Simulation summary

With hybrid DFT (HSE06), we obtain for InCuNiPd [I-4m2] a computed E_gap of 0.0 eV.

With DFT (r2SCAN), we obtain for Ca2PoTe [P4/mmm] a mean atomic volume of 34 Å^3/atom.

With HSE06+D3(BJ), we obtain for ZrSHCl [R3m] (under uniaxial strain of +2.4% in the [1-100] direction, other dimensions fixed) a computed lowest direct bandgap of 3.045 eV, a strain-induced change in total energy of 5.338 meV atom⁻¹ and a σ (uniaxial, tension positive) of 4.325 GPa.

Calculations on AlSr2AsO6 [Fm-3m] with PET-MAD-S 1.6 (machine-learned potential) yield a lowest zone-center optical phonon frequency (negative if imaginary) of 154.6 cm-1.

Calculations on Ga3InP4 [Pm] (under an applied pressure of 1.5 GPa) with PET-OMat-S (machine-learned potential) yield a lowest zone-center optical phonon frequency (negative if imaginary) of 52.38 cm-1.

Calculations on SnCaNa2Cl6 [R3] with hybrid DFT (HSE06) yield a heat of formation of -1.8 eV per atom.

Calculations on Ti2Pt3 [C2/m] with EAM (force field) yield a lowest zone-center optical phonon frequency (negative if imaginary) of 92.87 cm-1.

Calculations on TiCu2STe2 [C2/m] with DFT (PBEsol) yield a lowest zone-center optical phonon frequency (negative if imaginary) of 41.00 cm-1.

Calculations on Bi2Ca2Sr2S [I4/mmm] (ε_[001] = -3%, uniaxial) with DFT (r2SCAN) (remark: without LO-TO splitting) yield a highest-frequency Γ mode without LO–TO splitting of 384 cm-1.

With hybrid DFT (HSE06), we obtain for HfBa2O4 [Pbam] a computed lowest direct bandgap of 4.492 eV.

With DFT-LDA, we obtain for Al2NiMg [Cmcm] a computed E_gap of 0.0 eV.

Calculations on AgAcOSe [P4/nmm] (+1.5% biaxial strain parallel to (110), zero out-of-plane strain) with hybrid DFT (HSE06) yield a computed E_gap of 1.9 eV.